DFT results

The reaction Zr* + F* + Hdmae(g) → Zr(dmae)* + HF(g) (dmae = 2-dimethylaminoethoxide) at the added Zr atom (originally bonded to 6 F) on β-ZrF<sub>4</sub>(100) with one additional formula unit of ZrF<sub>4</sub> (1.54 nm² cell) was studied in rev-vdW-DF2//r2SCAN+rVV10 (remark: not checked against measurements), where its ΔE<sub>uptake</sub> of the ligand equals -1.11 eV.